Simulation summary

DFT-PBEsol run on V₃InO₆ (space group R3) finished: net spin moment = 0.60 Bohr magnetons per atom
DFT-HSE06 run on GdYSc₂O₆ (space group Pmn2₁) finished: net spin moment = 0.70 Bohr magnetons per atom
DFT-PBEsol run on MoInO₄(001) slab (space group P2₁/c), 7.3 Å film finished: net spin moment = 0.00 Bohr magnetons per atom
DFT-r2SCAN run on Zr₄CoAg₃ (space group P4/mmm) finished: net spin moment = 0.17 Bohr magnetons per atom
v2-sregTM run on CaMnIrGe₂(100) slab (space group I4̄m2), 8.0 Å film finished: net spin moment = 0.66 Bohr magnetons per atom
PBEsol+U+SOC run on PrCd₂(101̄0) slab (space group P6/mmm), 8.8 Å film finished: net spin moment = 1.01 Bohr magnetons per atom
DFT-r2SCAN run on Au5Ag, (10-10) film, about 9 Å thick ({11-20} on the underlying hexagonal axes), with Ni for the outermost Au (remark: doubtful) finished: net spin moment = 0.33 Bohr magnetons per atom
DFT-PBEsol run on La₃SmN₄ (space group Pm3̄m) finished: net spin moment = 0.63 Bohr magnetons per atom
DFT-PBEsol run on Ni₃CuAl₃(112̄0) slab (space group R3m), 5.3 Å film finished: net spin moment = 0.14 Bohr magnetons per atom
HSEsol run on Co₈MnAl₃Ga₄ (space group Pm3̄m) finished: net spin moment = 0.60 Bohr magnetons per atom
DFT-HSE06 run on CoPd₂Al₃(110) slab (space group P4/mmm), 6.2 Å film finished: net spin moment = 0.24 Bohr magnetons per atom
DFT-r2SCAN run on Rb₂RuI₆(111) slab (space group Fm3̄m), 12.7 Å film finished: net spin moment = 0.22 Bohr magnetons per atom
r2SCAN+rVV10 run on MnS₂ (space group P3̄m1), two-dimensional crystal, 3 layers finished: net spin moment = 1.00 Bohr magnetons per atom
DFT-PBEsol run on TiCo₂Al₃(110) slab (space group P4/mmm), 4.0 Å film (remark: doubtful) finished: net spin moment = 0.06 Bohr magnetons per atom
PBEsol+SOC run on Hf₃VN₄ (space group Pm3̄m) (remark: not the ground state; doubtful: the run may have ended in a false, metastable or unconverged electronic or spin state) finished: net spin moment = 0.00 Bohr magnetons per atom
MGGAC run on PdCrO4 (space group I41md), (110) surface, 4.5 Å film finished: net spin moment = 0.00 Bohr magnetons per atom
HSEsol run on CoCu₇ (space group P2₁/m) finished: net spin moment = 0.25 Bohr magnetons per atom
DFT-r2SCAN run on dittmarite-type KH₂MnPO₅ (remark: not the ground state) finished: net spin moment = 0.50 Bohr magnetons per atom
WC run on FePt₄Ni₄(110) slab (space group I4/mmm), 11.1 Å film finished: net spin moment = 0.82 Bohr magnetons per atom
DFT-HSE06 run on RbGdTe₄(100) slab (space group P4/nbm), 10.1 Å film finished: net spin moment = 1.17 Bohr magnetons per atom
DFT-PBEsol run on LaNiO₆I(112̄0) slab (space group P312), 7.8 Å film finished: net spin moment = 0.07 Bohr magnetons per atom
v2-sregTM run on YFe₂Ge₂ (space group I4/mmm) finished: net spin moment = 0.34 Bohr magnetons per atom
BEEF-vdW run on MnFe₂Co₂ (space group P1̄) finished: net spin moment = 2.15 Bohr magnetons per atom
HISS run on HfZr₂Co₃(101̄0) slab (space group P3̄m1), 3.8 Å film (remark: doubtful) finished: net spin moment = 0.41 Bohr magnetons per atom